First-principles data

formula & symmetry & system & theory & remark & result \\
\hline
hydrolysis of the Ga–O bond in the Ga$_{2}$O$_{3}$ cluster model GaCl$_{2}$(H$_{2}$O)-OGa(OH)$_{2}$(H$_{2}$O) by H2O in aqueous solution & - & hydrolyzed in pure water, 3 more waters included explicitly & ωB97M-V/C-PCM//B3LYP-D4 & this method missed its lab check; includes the metal's uptake of water; the metal may hold too few waters; forms with a further bridge, which can be much lower, were left out & Gibbs free energy of association of the separated reactants into the reactant complex at 25 °C -13.8 kJ/mol; activation free energy ΔG‡ for breaking the Ga-O bond at 25 °C (referenced to infinitely separated reactants) 10.3 kJ/mol; Gibbs free energy change from the separated reactants to the product complex at 25 °C -1.0 kJ/mol \\
zinc-blende GaAs & #216 & titanium on the gallium site, charge 0, spin 1/2, about D2d symmetry, nucleus: Ti with 4 As at 2.51 to 2.52 Å, part of the defect and with the most spin & PBEsol on HSE06 geometries & transition-metal guests' couplings missed their lab check; a mean over unlike nuclei or directions; another electronic state than HSE06's; the orbital term is left out, and may be large & axial component of the ⁴⁷Ti hyperfine tensor, (A∥ − a$_{iso}$)/2 -1.90 MHz \\
the aqueous cleavage of the Si-Ge bond of SiF3-Ge(GeH3)3 (a cluster model of SiGe) by OH⁻ & - & 3 further explicit waters, etchant at 1 mol/L, associative path & PBE0-D3(BJ)/SMD//B3LYP-D4 & this method missed its lab check; no saddle was found, so a constrained structure stands in for it & Gibbs free energy difference ΔG at 25 °C of transition state 1 (Si-O formation accompanied by H transfer) with respect to the sum of the isolated reactants 41.0 kJ/mol \\
Ti$_{3}$SiC$_{2}$ & #194 & vacancy-mediated manganese diffusion, replacing silicon, with a silicon-site vacancy as its partner & optB86b-vdW on r2SCAN geometries & the same calculation in r2SCAN missed its lab check & activation energy of diffusion at a fixed vacancy concentration 0.82 eV \\
silicon (100)-(2×1) surface with one NH$_{2}$ group and one hydrogen atom per dimer and the groups lined up on one side of the row & - & band of the wag of NH2 bonded to Si (4 modes per cell) at the reacting site before the step N-H* + HfCl4 → N-HfCl3* + HCl, simulation cell of 1.2 nm² & DFT-PBEsol & not checked against measurements; rough, from few k-points & I$_{IR}$ per cell (in-plane, x + y) 890 km/mol \\
three-coordinated Ge defect (2 × Ge, 1 × O neighbors) near the interface of Ge(001) with GeO$_{2}$ & - & 0.9 Å into the Ge from interface 1, total charge 0, reaction: Ge-F + H2O → Ge-OH + HF & r2SCAN + transition-state theory with a kT/h prefactor & one path at one site in one model; not checked against measurements & lg(k$_{f}$/s⁻¹), ZPE-corrected, at 125 °C 3.8; lg(k$_{f}$/s⁻¹), ZPE-corrected, at 400 °C 7.8; log10 of the backward rate constant in s⁻¹, including ZPE correction, at 125 °C 4.4; log10 of the backward rate constant in s⁻¹, including ZPE correction, at 400 °C 8.1 \\
Mo$_{3}$Si & #223 & Cr$_{3}$Si-type, uniaxial tension along [100], other stress components relaxed & DFT (r2SCAN) & - & d(Mo–Mo) (most elongated Mo–Mo bond, tensile strain ε = 12.5%) 2.748 Å; d(Mo–Mo) (most elongated Mo–Mo bond, tensile strain ε = 15%) 2.809 Å; d(Mo–Mo) (most elongated Mo–Mo bond, tensile strain ε = 17.5%) 2.870 Å \\
hydroxylated m-HfO$_{2}$(-111) with terminal and bridging OH coverages of 2.3 and 2.3 nm⁻² & - & O atom (in C8H19N2OW; bonded to H and W, and to Hf of the surface) of the adsorbed product of the step O-W(NtBu)2(NMe2)* + H2O → O-W(NtBu)2(OH)* + HNMe2 (earlier: W(NtBu)2(NMe2)2 binds at O-H and loses NMe2 as HNMe2), coverage = 0.76/nm2 & r2SCAN+rVV10 & the product may have lower forms & d_O-H 0.96 Å; d_O-W 2.00 Å; d(O–Hf_surf) 2.29 Å; height along the surface normal, measured from the adsorbate-free slab's topmost heavy atom 0.3 Å \\
(101)-oriented alpha-cristobalite SiO$_{2}$ with 4.9 Q3 Si-OH surface sites per nm² & - & band of the antisymmetric C-H stretch of CH3 bonded to Si (6 modes per cell) at the reacting site before the step O-SiMe3* + SiH(NMe2)3 → O-SiH(NMe2)2* + SiMe3(NMe2) (earlier: SiMe3(NMe2) binds at O-H and loses NMe2 as HNMe2), simulation cell of 1.6 nm² & DFT-PBEsol & not checked against measurements & infrared band strength per cell for out-of-plane polarisation 7.7 km/mol \\
layered hexagonal (held flat) Al0.75Sc0.25N with Zr on 6.25% of the cation sites and compensating vacancies on 2.08% of the cation sites & - & clamped to the wurtzite phase's (0001) plane at +2% biaxial strain, one quasi-random Al32Sc12Zr3N48 cell & DFT-PBEsol & not checked against measurements & ΔE vs. wurtzite film 67.4 meV per formula unit \\
amorphous LaAlO3 & - & reaction La-O + H2 → La-H + H-O of one molecule with one La-O bond, at one 2.79 Å bond picked for a low transition state, with the attacked La bonded to 6 O, and the leaving O to 4 La at angles of 87°, 127° and 130° to the bond, at the transition state & r2SCAN+rVV10 & a learned potential made the glass; the attacked bond doesn't fully break & imaginary frequency ω$_{i}$ of the unstable mode in an otherwise rigid glass 437 cm-1; leaving-group distance d(La–O_lg) at the attacked La 2.97 Å; distance of the molecule's attacking hydrogen atom from the attacked lanthanum atom 2.70 Å; r(attacking H···transferred H) 0.88 Å; O···H distance (leaving atom to transferred atom) 1.43 Å \\
Co & Fm-3m & free-standing 3 nm thick (111) film, 15 atomic layers, 300 K, current along [10-1] & r2SCAN on rescaled PBEsol geometries & not checked against measurements & ballistic conductance per unit width at E − E$_{F}$ = -0.2 eV 44.6 G₀/nm; ballistic conductance per unit width at E − E$_{F}$ = -0.1 eV 44.5 G₀/nm; ballistic conductance per unit width at E − E$_{F}$ = +0.1 eV 44.7 G₀/nm; ballistic conductance per unit width at E − E$_{F}$ = +0.2 eV 46.0 G₀/nm \\
gas-phase DEA of Mn(OH)(hfac) releasing the hfac⁻ anion and neutral Mn(OH) & - & hfac: hexafluoroacetylacetonato & B2GP-PLYP-D3(BJ)//ωB97X-D3(BJ) & not checked against measurements & 0 K thermochemical threshold energy 0.72 eV \\
RuAl(110) with 6.0 Cl per nm² on the terrace & - & etch step *RuCl + *Cl → RuCl2(g) (the Ru is an adatom, and takes Cl from the terrace), cell area 1.00 nm² & rev-vdW-DF2//r2SCAN+rVV10 & not checked against measurements; its electronic state is in doubt; r2SCAN+rVV10's magnetism here may be an artefact; the open-shell product is less sure & overall activation barrier including product desorption (maximum energy increase from any state to a subsequent one) 4.51 eV \\
the aqueous cleavage of the Si-C bond of Si(OH)2-CH2 in the ring Si(OH)2CH2(SiH2CH2) (a cluster model of SiC or SiCO) by F⁻ & - & 3 further explicit waters, etchant at 1 mol/L, associative path & PBE0-D3(BJ)/SMD//B3LYP-D4 & this method missed its lab check & Gibbs free energy of association of the separated reactants into the reactant complex at 25 °C 14.2 kJ/mol; G$_{rel}$ of the 1st TS (forming Si–F bond, 25 °C, zero at separated reactants) 54.8 kJ/mol; Gibbs free energy change for forming the intermediate adduct from the separated reactants at 25 °C 47.7 kJ/mol; ΔG of TS2 vs. separated reactants (Si–C cleavage + H transfer, 25 °C) 73.6 kJ/mol; Gibbs free energy change from the separated reactants to the product complex at 25 °C -125.9 kJ/mol \\
two parallel WSi$_{2}$N$_{4}$ layers sliding from AbBcBbA BcCaCcB to AbBcBbA CaAbAaC registry & - & in-plane lattice strained -2% along both axes, site letters run upward, cations lowercase and anions uppercase & rev-vdW-DF2 & the same calculation in r2SCAN+rVV10 missed its lab check & domain wall width w$_{shear}$ (FK model) 8.10 nm \\
bare (111)-oriented iridium surface & - & C atom (bonded to 2 H, N and C; C-N 1.47 Å, C-C 1.52 Å; one of 3 alike) of intact adsorbed Zr(NEtMe)4, coverage = 0.63/nm2 & RPBE ΔSCF on r2SCAN+rVV10 geometries & not checked against measurements & core-level C 1s binding-energy shift (relative to C bonded to 2 H, N and C in gaseous Zr(NEtMe)4, after adding the adsorbate-free surface's work function) -0.69 eV \\
Si dangling bond with back-bonds to two Si and one Ge near the interface between the HfO$_{2}$/SiO$_{2}$ bilayer and Si$_{0.5}$Ge$_{0.5}$(001) pseudomorphic to Si & - & 0.6 Å into the Si0.5Ge0.5 from interface 4, the lower (001) face of Si0.5Ge0.5 against SiO2, total charge +1, reaction: Si-H + H in a bond of the channel → bare Si + H2 & r2SCAN + transition-state theory with a kT/h prefactor & one path at one site in one model; a lower spin state wasn't relaxed; the same calculation in HSE06 missed its lab check & lg(k$_{f}$/s⁻¹), ZPE-corrected, at 125 °C 4.8; lg(k$_{f}$/s⁻¹), ZPE-corrected, at 400 °C 8.3; log10 of the backward rate constant in s⁻¹, including ZPE correction, at 125 °C 6.7; log10 of the backward rate constant in s⁻¹, including ZPE correction, at 400 °C 9.5 \\
gaseous Mo(CO)5(SMe2) & - & name: pentacarbonyl(dimethyl sulfide)molybdenum & binary-encounter-Bethe (BEB) theory on G0W0 levels//ωB97X-D3(BJ) & not checked against measurements & electron-impact ionisation rate coefficient for Maxwellian electrons at kT = 2 eV 1.6e-15 m³/s; electron-impact ionisation rate coefficient for Maxwellian electrons at kT = 3 eV 8.8e-15 m³/s; electron-impact ionisation rate coefficient for Maxwellian electrons at kT = 5 eV 4.6e-14 m³/s; electron-impact ionisation rate coefficient for Maxwellian electrons at kT = 10 eV 2.2e-13 m³/s \\
substitutional Al on Ru sites at the RuAl(110)/TaN(0001) interface (WC-type TaN, Ta-terminated) & - & most compressed Ru site, 1.51 nm² per antisite atom, 6:10 surface-cell supercell match, 24.7° in-plane twist, strain of 1.6% and -0.5% applied to TaN & DFT (r2SCAN) & not checked against measurements; an idealized interface, with no sites tried inside the TaN & impurity segregation energy with respect to a substitutional lattice site in bulk RuAl (negative if bound) 0.81 eV \\
amorphous In-Ga-O with In:Ga = 1:1 & - & O atom (bonded to 1 In and 2 Ga; 3.67 Å from the defect) at an O vacancy with one H 2.6 Å away (charge -1; as H on metal; the missing O was bonded to 2 In and 1 Ga; the metals nearest to the vacant site are Ga at 1.6 Å, In at 1.9 Å, In at 2.0 Å, Ga at 3.6 Å and In at 3.7 Å) & DFT (r2SCAN) & not checked against measurements; a learned potential made the glass; metals trap two of the electrons, and in HSE06 such forms are almost never as stable as charge +1; without the cell's charged background, about 0.2 eV higher per unit of positive charge; with the core hole its sign may differ & initial-state O 1s core-level shift (CLS) from the mean O binding energy in the defect-free film -0.04 eV; initial-state O 1s core-level shift (CLS) from the same atom's binding energy in the pristine structure -0.06 eV \\
luzonite Ga$_{3}$AlAs$_{4}$ & - & chromium on the aluminum site, alloy with an ordered atomic arrangement & DD-RSH-CAM & - & nearest-neighbor Cr-As distance (charge state +1) 2.47 Å; magnitude of the Cr displacement from its lattice site for defect charge +1 0.02 Å; nearest-neighbor Cr-As distance (charge state 0) 2.48 Å; magnitude of the Cr displacement from its lattice site for defect charge 0 0.14 Å; nearest-neighbor Cr-As distance (charge state -1) 2.52 Å; magnitude of the Cr displacement from its lattice site for defect charge -1 0.00 Å \\
H_i in a-InGaZnO$_{4}$ & - & 168-atom model no. 1 & HISS + transition-state theory with r2SCAN prefactors & a learned potential made the glass; the activation energy is too high, to judge by measurements & base-10 logarithm of the diffusivity prefactor D$_{0}$ in cm²/s in the +1 charge state, 100–400 °C 0.1 \\
In$_{2}$O$_{3}$ in the amorphous state & - & In atom (bonded to 4 O at 2.04 to 2.12 Å) (the lower in coupling of 2 such), quenched sample no. 7, free of defects & DFT (r2SCAN) & such values missed their lab check, which had only other elements; a learned potential made the glass & ¹¹⁵In quadrupolar coupling constant C_Q 160 MHz; quadrupolar asymmetry 0.81 \\
SiH$_{3}$CH$_{3}$(ads) → SiH$_{2}$CH$_{3}$(ads) + H(ads) on acac-precovered (1.9 nm⁻²) Ni/Si-terminated NiSi(111) & - & 1.54 nm² cell, acac: acetylacetonate & harmonic transition-state theory on RPBE//rev-vdW-DF2 & the reactant is unbound in this method, so this means little & log10(k$_{1}$/s⁻¹), forward step, T = 200 °C 8.1; log10(k$_{1}$/s⁻¹), forward step, T = 300 °C 8.8; log10(k$_{1}$/s⁻¹), forward step, T = 400 °C 9.2 \\
freestanding (0001)-oriented film of wurtzite AlN (P63mc, 7 cation layers thick) & - & 2×2 cell, 3 OH⁻ on the positive face and 3 H⁺ on the negative face, 1 Y substituting Al per 33 Å² cell, dopants in the middle layers & r2SCAN+rVV10 & not checked against measurements; sensitive to the arrangement of H; its sign can depend on which middle layer the dopants took & doping-induced change in the vacuum level difference (positive polar surface minus negative polar surface) -0.20 eV \\
a Si vacancy near the interface of SiO2 on Si0.75Ge0.25(110) strained to Si & - & 8.7 Å into the Si0.75Ge0.25 from interface 1, at a site bonded to 4 Si & hybrid DFT (HSE06) & one site in one model; one charge is only metastable; a nearby site is lower; a lower state of another sort isn't counted; not converged with the cell's size; this method missed its lab check & (+1/0) charge transition level above the VBM of amorphous SiO$_{2}$ 3.57 eV; E$_{C}$ − E$_{t}$ (+1/0, a-SiO$_{2}$) 3.90 eV \\
the reaction Al(EtCp)Cl2* → Al(EtCp)Cl* + Cl* on Al-terminated Ni2Al3(10-11) & - & - & RPBE//rev-vdW-DF2 & this method puts whole depositions too far uphill & energy of reaction with all species adsorbed separately 0.00 eV \\
diffusion of the pair of substitutional Cl and a vacancy on Si sites along the (011) twin boundary in C54 TiSi2 & - & a, b, c in order of increasing length & RPBE & not checked against measurements & migration barrier E$_{m}$, [100] direction 2.32 eV; migration barrier E$_{m}$, [01-1] direction 2.01 eV; lowest activation energy for migration along the boundary minus that in the bulk 0.88 eV; migration barrier in the easiest direction minus the bulk's, plus the segregation energy -0.19 eV \\
wet-etch step in which aqueous NH$_{2}$O⁻ breaks the Ge-Si bond of the SiGe cluster model Ge(SiH$_{3}$)$_{3}$-SiH$_{3}$ & - & microsolvated by 3 additional H2O, c(etchant) = 1 mol/L, direct path without an adduct & r2SCAN-D4/SMD//B3LYP-D4 & this method missed its lab check & Gibbs free energy of association of the separated reactants into the reactant complex at 25 °C 28.1 kJ/mol; free energy at 25 °C of the bond-cleaved intermediate with a new group on the centre, relative to the isolated reactants 129.3 kJ/mol; ΔG$_{TS2}$ (Ge-O bond forming + H transfer, T = 25 °C, relative to the free reactants) 133.9 kJ/mol; Gibbs free energy change from the separated reactants to the product complex at 25 °C 60.1 kJ/mol \\
cubic Y2O3 & Ia-3 & Ge on Y's site next to Ge on Y's site, charge -1, spin 1/2, on the Y site with 6 O at a mean 2.28 Å and the Y site with 6 O at a mean 2.28 Å, about C1 symmetry, nucleus: O with 3 Y at 2.15 to 2.24 Å, 2.86 Å from the atom with the most spin & PBEsol on HSE06 geometries & this charge is never the stable one & ¹⁷O A$_{iso}$ -48.2 MHz; axial component of the ¹⁷O hyperfine tensor, (A∥ − A$_{iso}$)/2 -13.3 MHz; e²qQ/h for ¹⁷O -2.04 MHz; atomic spin population (Voronoi partitioning) 0.106 electrons \\
GaInS$_{2}$Se in a single α-In$_{2}$Se$_{3}$-type layer with bottom-up stacking S, Ga, Se, In, S & - & relative to the polar form with its fourfold metal at the bottom, AbCaB form (both metals sixfold, middle anion centred), on the polar lattice & DFT (r2SCAN) & not checked against measurements & total-energy difference E − E(polar) 429.88 meV per 5-atom cell \\